Simulation summary

compound & space group & system & theory & net magnetization [Bohr magnetons per atom] \\
\hline
VOCl (vanadium(III) oxychloride) & - & two-dimensional structure & PBEsol & 0.7 \\
NiPd & R-3m & - & PBEsol & 0.5 \\
AgMnHf2F11 & C2/m, #12 & - & PBE+U & 0.3 \\
Cu2Sc3GaO8 & R-3m, #166 & - & r2SCAN & 0.1 \\
EuRh3Ge7 & R-3c & - & PBE+U & 0.6 \\
BeCe2As2Te & P-6m2 & - & PBEsol & 0.3 \\
V7FeAg4O16 & Pm & - & PBE+U & 0.5 \\
Li4Co3OF8 & Cm, #8 & -1% (100) biaxial strain & WC & 0.6 \\
CdMnSSe & Cm, #8 & sheared by +1.2% between the [010] and [001] axes & WC & 0.0 \\
NaCrF4 & P2_1/c, #14 & - & r2SCAN & 0.0 \\
W3VS2Se6 & P3m1, #156 & - & PBE+D3(BJ) & 0.1 \\
SrMo2Cr2O9 & I4/mmm, #139 & - & r2SCAN & 0.5 \\